r2SCAN+rVV10 run on Au1 Hg1 Te2 Tl1 in P2/c, No. 13 finished: L* = 70, CIELAB red-green coordinate a* = 1, CIELAB b* = -2, C*ab = 2
r2SCAN run on Ag4 As1 Se5 in I4, No. 79 finished: L* = 65, CIELAB red-green coordinate a* = 2, CIELAB b* = -10, C*ab = 10
r2SCAN run on B1 Fe4 Gd1 in P6/mmm, No. 191 finished: L* = 79, CIELAB red-green coordinate a* = 1, CIELAB b* = 2, C*ab = 3
r2SCAN run on C2 Ca1 Fe1 Mn1 in I-4m2, No. 119 finished: L* = 67, CIELAB red-green coordinate a* = 4, CIELAB b* = 1, C*ab = 4
r2SCAN run on Mg3 Zr4 in P6_3/m, No. 176 finished: L* = 80, CIELAB red-green coordinate a* = 0.00, CIELAB b* = -3, C*ab = 3
r2SCAN run on Pd1 Si1 Sm1 in Pnma, No. 62 finished: L* = 72, CIELAB red-green coordinate a* = 0.00, CIELAB b* = 5, C*ab = 5
r2SCAN+rVV10 run on Bi1 Ca1 Zr1 in I4/mmm, No. 139 finished: L* = 65, CIELAB red-green coordinate a* = 1, CIELAB b* = -5, C*ab = 5
r2SCAN run on ordered Ta0.5Nb0.5CuAl in Amm2, No. 38 finished: L* = 79, CIELAB red-green coordinate a* = 0.00, CIELAB b* = 4, C*ab = 4
r2SCAN run on Al1 Hf4 N3 in P6_3/mmc, No. 194 finished: L* = 84, CIELAB red-green coordinate a* = -4, CIELAB b* = 3, C*ab = 5
r2SCAN run on Y3Mg4Rh4 in Immm finished: L* = 83, CIELAB red-green coordinate a* = 1, CIELAB b* = 5, C*ab = 6
r2SCAN run on Ca1 Cu9 Sn2 in P4/mbm, No. 127 finished: L* = 85, CIELAB red-green coordinate a* = -2, CIELAB b* = 4, C*ab = 4
r2SCAN run on zeta-Pu3Ga finished: L* = 82, CIELAB red-green coordinate a* = 1, CIELAB b* = 1, C*ab = 1